When SnPbGe₂Si₈ (space group P1, triclinic) is calculated with LDA (remark: doubtful: the gap is so narrow that the bands may be inverted), the directional harmonic mean hole mass ⟨1/mh*⟩⁻¹ is 0.157 m_0.

When NaLiZnTe₂ (space group P3m1, trigonal) is calculated with r2SCAN, the directional harmonic mean hole mass ⟨1/mh*⟩⁻¹ is 0.463 m_0.

When Bi3O4Br (space group P4/mmm) is calculated with mTASK, the directional harmonic mean hole mass ⟨1/mh*⟩⁻¹ is 2.999 m_0 and the optical transition energy (median) is 7.672 eV.

When LiAg2BiCl6 (space group R3) is calculated with HLE16 (remark: doubtful), the directional harmonic mean hole mass ⟨1/mh*⟩⁻¹ is 2.461 m_0.